At the ωB97M-V//ωB97X-D3(BJ) level, gaseous ReO2(OH) (name: hydroxodioxorhenium) shows a Re 5d share of the orbital emptied by vertical ionization of 62 %, a Re 6s share of the orbital emptied by vertical ionization of 29 %, a O 2p share of the orbital emptied by vertical ionization of 8 % and a root-mean-square radius of the orbital emptied by vertical ionization of 1.4 Å.
According to ωB97M-V//ωB97X-D3(BJ), gaseous ReBr5 (name: rhenium pentabromide) has a Re 5d share of the orbital emptied by vertical ionization of 52 %, a Br 4p share of the orbital emptied by vertical ionization of 47 % and a root-mean-square radius of the orbital emptied by vertical ionization of 2.0 Å.